Simulation summary

The (10-11) facet of Ru2Pt3 in R-3m, rhombohedral (9.4-Å-thick slab) was studied in HSEsol, where its work function Φ equals 5.20 eV.
Within r²SCAN+rVV10, Ag_Au (14-fold site) in Ca4Au3Sb in I4/mmm, tetragonal (site fraction 1/12) is found to have a mean density of states in a window of roughly ±0.4 eV centred on E_F of 0.431 states/eV per atom.
Sc3CuAl2 in P4/mmm, tetragonal was studied in SevenNet-0 (machine-learned potential), where its average volume per atom equals 18.7 Å^3/atom.
Within DFT-r2SCAN, a neutral Sr vacancy in Li2SrSe2 in P-3m1 (30-atom cell) (remark: doubtful: the moment doesn't fit the electron count, so bands are partly filled on this k-mesh) is found to have a total magnetization of the cell of 1.329 Bohr magnetons and a largest atomic spin magnetic moment of 0.115 Bohr magnetons.